Calculated properties

MS-PBEl run on GeMg3O4 [R-3m] finished: mean electron mass = 1.01 m_e
vdW-DF run on In7GaSe4S4 [P3m1], uniaxial strain ∥ [0001]: -0.75% finished: computed smallest direct gap = 0.716 eV
rev-vdW-DF2 run on PbS2O8 [C2/m] finished: median energy of the optical transitions = 3.010 eV
SevenNet-0 (machine-learned potential) run on Mg4AlGaO7 (magnesium aluminum gallium oxide) [P63/mmc] finished: shear modulus (Hill average) = 47.63 GPa, Young's modulus (Hill average) = 128.5 GPa, elastic constant C11 = 204.7 GPa, elastic constant C12 = 140.6 GPa, elastic constant C13 = 81.20 GPa, elastic constant C33 = 258.1 GPa
rev-vdW-DF2 run on Pt3PdSe8 (platinum palladium selenide) [R-3m] finished: density of states within about 0.4 eV of the Fermi level = 0.215 states/eV per atom
PET-OMAD-S (machine-learned potential) run on Ag-Al compound Ag5Al4 [Immm] finished: volume = 16 Å³/atom
HLE17 run on Sc2InAlN4 (scandium indium aluminum nitride) [P4mm] finished: mean electron mass = 0.37 m_e
DFT-PBEsol run on CsBrF2 [R-3m] finished: energy of formation = -1.8 eV/atom
DFT-PBEsol run on Cd2HfTiO6 (cadmium hafnium titanium oxide) [R3], [0001] axis strained by +3%, remaining dimensions unchanged finished: mean electron mass = 0.66 m_e
LC-ωPBE run on NiAs-type magnesium telluride, uniaxial strain ∥ [11-20]: +1% finished: computed band gap = 5.8 eV; vs lab value: unstrained MgTe (phase not stated): band gap = 3.6 eV
DFT-r2SCAN run on CsCuSe [Cmcm] finished: energy of formation = -0.9 eV/atom
MACE-MPA-0 (machine-learned potential) run on Ta3SnGe5 [C2] finished: shear modulus (Hill average) = 100.1 GPa, Young's modulus (Hill average) = 254.6 GPa, Poisson's ratio (Hill average) = 0.271, longitudinal speed of sound in a polycrystal = 5.351 km/s, transverse speed of sound in a polycrystal = 2.998 km/s, elastic Debye temperature = 386.6 K
DFT-PBEsol run on YAl2GaN4 (yttrium aluminum gallium nitride) [Cmmm] finished: energy of formation = -1.0 eV/atom
SevenNet-0 (machine-learned potential) run on Sc3Ga [I4/mmm] (remark: doubtful: it relaxed to a cell whose proportions differ from the given one's by over 8%) finished: energy relative to the P63/mmc structure = 21.59 meV/atom
DFT-r2SCAN run on scheelite-type lutetium orthovanadate, ε_biax = -2.4% in the (110) plane finished: energy relative to the unstrained cell = 10.69 meV/atom, mean in-plane stress, positive in tension = -5.453 GPa
MS-PBEl run on Ba2ZrSTe2Se [Immm] finished: energy of formation = -1.7 eV/atom
SCAN run on Li2SrGeSe4 [I-42m], P = 1.5 GPa finished: computed smallest direct gap = 1.592 eV
PET-OMat-S (machine-learned potential) run on Ta-Mo compound Ta2Mo5 [R-3m] (remark: without LO-TO splitting) finished: top optical phonon = 241 cm-1
MS-PBEl run on Ru3Ir4Co [Amm2] (remark: doubtful: the cells may be in different spin or electronic states, so their differences needn't come from the stated change) finished: density of states within about 0.2 eV of the Fermi level = 1.007 states/eV per atom
MACE-MPA-0 (machine-learned potential) run on YRu4Si6 (yttrium ruthenium silicide) [I-42m], uniaxial strain ∥ [110]: -1.5% finished: volume = 16 Å³/atom
DFT-HSE06 run on Na2AlNiO4 (sodium aluminum nickel oxide) [P2/m], P = 2 GPa (remark: not the ground state) finished: net moment = 0.0 μB/atom
DFT-PBEsol run on In5P2Bi2Sb [C2], ε_biax = +1.5% in the (001) plane finished: computed band gap = 0.0 eV
SCAN+rVV10 run on V3Si4Ge2 [C2] finished: density of states within about 0.2 eV of the Fermi level = 0.546 states/eV per atom
evGW0@r²SCAN run on silver cyanide [R3m], ε_biax = -1% in the (11-20) plane finished: computed band gap = 6.0 eV